First-principles data

Crystal	Space group	System	experiment	Theory	Remark	ε(0)
Mg2CdO3	P-3m1	-	-	r2SCAN meta-GGA	-	13.0
ordered Sc0.2Ga0.8N	I4/m	-	-	DFT (PBEsol)	-	251.3
Ga4AlP4As	Imm2	-1.6% (010) biaxial strain	-	r2SCAN meta-GGA	-	11.1
MgZnCd2Te4	Cm	-3% (010) biaxial strain	-	r2SCAN meta-GGA	-	9.6
CaTiO3	R-3	-	CaTiO3 (Pnma): static permittivity = 167.7 (298 K, at 1 kHz)	r2SCAN meta-GGA	-	18.1
Lu2O3	Pbcn	-	Lu2O3 (cubic, Ia-3): static permittivity = 12.5 (bulk value)	DFT (PBEsol)	-	18.6
KCaScF6	P-6	-	-	r2SCAN meta-GGA	-	11.9
RbNaPH	P3m1	-	-	DFT (PBEsol)	-	10.8
Ba3As2P4N8O6	P-1	+1.2% uniaxial strain parallel to [001]	-	DFT (PBEsol)	-	12.8
Li2GeSe3	Imm2	-	-	DFT (PBEsol)	doubtful	9.0
KInS	P21/m	+1% (001) biaxial strain	-	DFT (PBEsol)	doubtful	15.6
Rb2CdO2	I4/mmm	-	-	DFT (PBEsol)	-	7.2
Li2Al2S3Se	C2	-	-	DFT (PBEsol)	-	7.1
Mg4Al3GaAs4O4	P1	-	-	DFT (PBEsol)	doubtful	13.5
ordered Cs0.25K0.75H	I4/mmm	-	-	r²SCAN+D3(BJ)	-	10.2
Ac2SeSBr2	P-4m2	(001) in-plane biaxial strain of +1.5%, no out-of-plane cell relaxation	-	DFT (PBEsol)	-	14.4
CsNa2SbO4	I-42m	-	-	r2SCAN meta-GGA	-	6.4
KCuSe	Cmcm	-	-	r²SCAN+D3(BJ)-ATM	-	5.7
Na2LaO6I	R-3	+2% biaxial strain in the (11-20) plane	-	r2SCAN meta-GGA	-	18.6
MgHfF6	C2/m	-	-	r2SCAN meta-GGA	doubtful: the cell's symmetry or starting geometry may have kept it from a lower structure	5.2
MgTl2Cl4	C2/m	-	-	r2SCAN meta-GGA	-	14.0
CdGaAlSTe2Se	P1	-	-	DFT (PBEsol)	-	11.0
CdB2PbO6	R-3	+1.2% (10-10) biaxial strain	-	DFT (PBEsol)	-	12.3
NaLaBi2O6	R3	-	-	r2SCAN meta-GGA	-	26.6
AlRhF6	R-3	-1.5% uniaxial strain parallel to [1-100]	-	r2SCAN meta-GGA	-	5.0
Cs2HOCl	P21/m	in the Rb2HOCl lattice	-	DFT (PBEsol)	-	6.9
In2Al2P3As	R3m	-	-	r2SCAN meta-GGA	-	11.3
K2NaH2F	Cm	-	-	DFT (PBEsol)	-	21.3
In4Ga3AlP8	P-4m2	-	-	DFT (PBEsol)	doubtful	13.3
BeCd2Te3	Cc	-	-	DFT (PBEsol)	-	11.2
RbMgH2F	P4/mmm	+2.25% strain along [110], no Poisson relaxation	-	DFT (PBEsol)	-	8.9
K2CdTe2	Ibam	-	-	r2SCAN meta-GGA	-	8.7